Simulation summary

chalcostibite CuSbS2 [Pnma] by DD-r2SCANH → theoretical band-gap energy 1.53 eV; vs measured: band gap 1.5 eV (direct, p-type)